## gaseous Ir(O2CH)3, name: tris(formato)iridium
ωB97X-D3(BJ) results
distance from central Ir to ligand O: 2.075 Å
smallest O–Ir–O bond angle: 63 deg
widest angle at iridium between two Ir–O bonds: 166 deg

## transition state of the gas-phase ligand exchange Ir(acac)(CO)2 + SiH2Cl2 → IrCl(CO)2 + SiH2ClOC(CH3)(CHC(CH3)(O)), singlet path, step 1 of 2; acac: acetylacetonate
ωB97X-D3(BJ) results
distance between the Ir and O atoms whose bond is broken in the reaction: 2.08 Å
MBO(Ir–O) for the bond broken during the reaction: 0.41
distance between the Si and Cl atoms whose bond is broken in the reaction: 2.16 Å
MBO(Si–Cl) for the bond broken during the reaction: 0.86
Ir–Cl separation for the bond created by the reaction: 2.50 Å
iridium-chlorine bond order from Mayer analysis for the bond that the reaction forms: 0.38

## gaseous IrO4⁺, singlet, cation of: iridium tetroxide
ωB97X-D3(BJ) results
distance from central Ir to ligand O: 1.669 Å
angle subtended at Ir by two O atoms: 109 deg

## gaseous IrO2Cl, name: chlorodioxoiridium
ωB97X-D3(BJ) results
distance from central Ir to ligand O: 1.665 Å
d(Ir–Cl): 2.214 Å
angle subtended at Ir by Cl and O: 111 deg
angle subtended at Ir by two O atoms: 139 deg